Calculated properties

DFT (LDA) run on RbCuO2 (100) (Cmcm), film thickness 7.3 Å finished: ionization energy = 3.9 eV
r2SCAN+rVV10 run on NbW3Se5Te3 (P3m1), Br substituting for Se (site 3 of 5), site fraction 1/15 finished: density of states within about 0.4 eV of the Fermi level = 0.408 states/eV per atom
DFT-r2SCAN run on YNi2B2C (I4/mmm) finished: density of states within about 0.2 eV of the Fermi level = 0.482 states/eV per atom
DFT-r2SCAN run on MoSi2-type Au2Al (I4/mmm), Sn substituting for Al, 1 in 16 finished: density of states within about 0.4 eV of the Fermi level = 0.226 states/eV per atom
DFT-HSE06 run on ordered IrIn0.5Ga0.5 (110) (P4/mmm), film thickness 8.4 Å finished: density of states within about 0.2 eV of the Fermi level = 0.509 states/eV per atom
v2-sregTM run on Mo2Ru5 (R-3m), Au substituting for Ru (site 3 of 3), 20% Au doping finished: density of states within about 0.4 eV of the Fermi level = 0.950 states/eV per atom
DFT-r2SCAN run on Ti2GaC MAX phase (P6_3/mmc), Pt substituting for Ti, site fraction 1/16 finished: substitution energy = 2.3 eV
DFT-PBEsol run on CsCl-type RuAl, Li substituting for Al, site fraction 1/16 finished: density of states within about 0.4 eV of the Fermi level = 0.822 states/eV per atom